{"compound": "GeCl₃(OH)⁺ → OH⁺ + GeCl₃ (gas phase)", "method": "ωB97M-V//ωB97X-D3(BJ)", "remark": "not checked against measurements", "dissociation energy at 0 K [eV]": 5.87}
{"compound": "dissociation of CF₂ClBr⁻ into CF₂Cl⁻ and Br in the gas phase", "method": "ωB97M-V//ωB97X-D3(BJ)", "remark": "not checked against measurements", "dissociation energy at 0 K [eV]": 1.68}
{"compound": "gas-phase dissociation Zr(MeCp)(OMe)⁺ → Zr(MeCp) + OCH3⁺ (rearranged)", "method": "ωB97M-V//ωB97X-D3(BJ)", "remark": "not checked against measurements; a ground state's spin is unsure", "dissociation energy at 0 K [eV]": 6.89}
{"compound": "reaction SbF⁺(g) → Sb(g) + F⁺(g)", "method": "ωB97M-V//ωB97X-D3(BJ)", "remark": "not checked against measurements", "dissociation energy at 0 K [eV]": 13.03}
{"compound": "the gas-phase dissociation CH2FCHF2⁻ (in loosely held pieces) → CHF2CHF⁻ (as loosely held pieces) + H", "system": "parent molecule: 1,1,2-trifluoroethane", "method": "ωB97M-V//ωB97X-D3(BJ)", "remark": "not checked against measurements; the ion is at best metastable", "dissociation energy at 0 K [eV]": 1.93}
{"compound": "gas-phase dissociation InCl(NMe2)2⁺ → InCl(NMe2)⁺ (as loosely held pieces) + NMe2", "method": "ωB97M-V//ωB97X-D3(BJ)", "remark": "not checked against measurements", "dissociation energy at 0 K [eV]": -0.02}
{"compound": "the gas-phase dissociation HfCl3(OSiH3)⁻ → HfCl3⁻ + SiH3O", "method": "ωB97M-V//ωB97X-D3(BJ)", "remark": "not checked against measurements", "dissociation energy at 0 K [eV]": 5.61}
{"compound": "dissociation of Al(OAc)⁺ into Al⁺ and OAc in the gas phase", "method": "ωB97M-V//ωB97X-D3(BJ)", "remark": "not checked against measurements", "dissociation energy at 0 K [eV]": 3.18}
{"compound": "separation of the isolated, weakly bound cluster anion GaCl(OH₂)⁻ into Ga(OH₂) and Cl⁻", "method": "ωB97M-V//ωB97X-D3(BJ)", "remark": "not checked against measurements", "dissociation energy at 0 K [eV]": 1.56}
{"compound": "the gas-phase dissociation AlBr3(NCMe)⁺ → AlBr3⁺ + MeCN", "system": "NCMe: acetonitrile", "method": "ωB97M-V//ωB97X-D3(BJ)", "remark": "not checked against measurements", "dissociation energy at 0 K [eV]": 2.50}
{"compound": "the gas-phase dissociation Mg(NH2)2⁺ → Mg(NH2)⁺ + NH2", "method": "ωB97M-V//ωB97X-D3(BJ)", "remark": "not checked against measurements", "dissociation energy at 0 K [eV]": 2.11}
{"compound": "the gas-phase dissociation TaCl3Br2⁻ → TaCl3Br + Br⁻", "method": "ωB97M-V//ωB97X-D3(BJ)", "remark": "not checked against measurements", "dissociation energy at 0 K [eV]": 2.34}
{"compound": "gas-phase dissociation CH2C≡CH⁺ → CHCCH⁺ + H", "system": "parent molecule: propargyl radical", "method": "ωB97M-V//ωB97X-D3(BJ)", "remark": "not checked against measurements", "dissociation energy at 0 K [eV]": 4.45}
{"compound": "the gas-phase dissociation GePhCl3⁺ → GePhCl2⁺ + Cl", "method": "ωB97M-V//ωB97X-D3(BJ)", "remark": "not checked against measurements", "dissociation energy at 0 K [eV]": 1.77}
{"compound": "the gas-phase dissociation BMe2(SMe)⁺ → BMe2⁺ + SMe", "method": "ωB97M-V//ωB97X-D3(BJ)", "remark": "not checked against measurements", "dissociation energy at 0 K [eV]": 1.51}
{"compound": "dissociation of HNSi⁻ into NH⁻ and Si in the gas phase", "system": "parent molecule: iminosilylene", "method": "ωB97M-V//ωB97X-D3(BJ)", "remark": "not checked against measurements; more diffuse functions might bind the anion more; the ion is at best metastable", "dissociation energy at 0 K [eV]": 5.97}
{"compound": "dissociation of Hf(CF₃)Cl₃⁻ into Hf(CF₃)Cl₂ and Cl⁻ in the gas phase", "method": "ωB97M-V//ωB97X-D3(BJ)", "remark": "not checked against measurements", "dissociation energy at 0 K [eV]": 3.42}
{"compound": "gas-phase dissociation Ti(MeCp)Br3⁺ → TiBr3 + MeCp⁺", "method": "ωB97M-V//ωB97X-D3(BJ)", "remark": "not checked against measurements; a ground state's spin is unsure", "dissociation energy at 0 K [eV]": 2.14}
{"compound": "the gas-phase dissociation SiHBr2⁻ → SiHBr⁻ + Br", "method": "ωB97M-V//ωB97X-D3(BJ)", "remark": "not checked against measurements", "dissociation energy at 0 K [eV]": 3.91}
{"compound": "gas-phase dissociation InMe(SiH3)⁺ → InMe + SiH3⁺", "method": "ωB97M-V//ωB97X-D3(BJ)", "remark": "not checked against measurements", "dissociation energy at 0 K [eV]": 3.22}
{"compound": "the gas-phase dissociation HfF(NMe2)⁻ → HfF⁻ + NMe2", "method": "ωB97M-V//ωB97X-D3(BJ)", "remark": "not checked against measurements", "dissociation energy at 0 K [eV]": 4.15}
{"compound": "gas-phase dissociation MoCl3(PMe3)2⁺ → MoCl3(PMe3)⁺ + PMe3", "method": "ωB97M-V//ωB97X-D3(BJ)", "remark": "not checked against measurements", "dissociation energy at 0 K [eV]": 2.05}
{"compound": "loss of a neutral O atom from gaseous SbO⁻ to give Sb⁻", "method": "ωB97M-V//ωB97X-D3(BJ)", "remark": "not checked against measurements", "dissociation energy at 0 K [eV]": 4.55}
{"compound": "the gas-phase dissociation VO(OMe)⁻ → V(OMe) + O⁻", "method": "ωB97M-V//ωB97X-D3(BJ)", "remark": "not checked against measurements; unsure, as CCSD(T) disagrees", "dissociation energy at 0 K [eV]": 6.11}
{"compound": "dissociation of SnClI⁻ into SnCl⁻ and I in the gas phase", "method": "ωB97M-V//ωB97X-D3(BJ)", "remark": "not checked against measurements", "dissociation energy at 0 K [eV]": 3.07}
{"compound": "fragmentation pathway [WCl₅(AsH₃)]⁺ → WCl₄(AsH₃) + [Cl]⁺ (gas phase)", "method": "ωB97M-V//ωB97X-D3(BJ)", "remark": "not checked against measurements; far from the other functionals", "dissociation energy at 0 K [eV]": 7.17}
{"compound": "gas-phase dissociation Al(SiCl3)Cl2⁺ (rearranged) → AlCl2 + SiCl3⁺", "method": "ωB97M-V//ωB97X-D3(BJ)", "remark": "not checked against measurements", "dissociation energy at 0 K [eV]": 1.66}
{"compound": "the gas-phase dissociation NiCl2(PH3)⁺ → NiCl2⁺ + PH3", "method": "ωB97M-V//ωB97X-D3(BJ)", "remark": "not checked against measurements; a ground state's spin is unsure; spin-contaminated", "dissociation energy at 0 K [eV]": 2.88}
{"compound": "the gas-phase dissociation SiFCl2Br⁺ → SiFCl2⁺ + Br", "method": "ωB97M-V//ωB97X-D3(BJ)", "remark": "not checked against measurements", "dissociation energy at 0 K [eV]": 1.07}
{"compound": "the gas-phase dissociation TiCl3(NHtBu)⁻ → TiCl3⁻ + NHtBu", "method": "ωB97M-V//ωB97X-D3(BJ)", "remark": "not checked against measurements", "dissociation energy at 0 K [eV]": 3.38}
{"compound": "gas-phase dissociation SiPh(OMe)3⁺ → Si(OMe)3⁺ + Ph", "method": "ωB97M-V//ωB97X-D3(BJ)", "remark": "not checked against measurements", "dissociation energy at 0 K [eV]": 1.94}
{"compound": "dissociation of BCl₂(OH)⁻ into BCl(OH) and Cl⁻ in the gas phase", "method": "ωB97M-V//ωB97X-D3(BJ)", "remark": "not checked against measurements; the ion is at best metastable", "dissociation energy at 0 K [eV]": 1.28}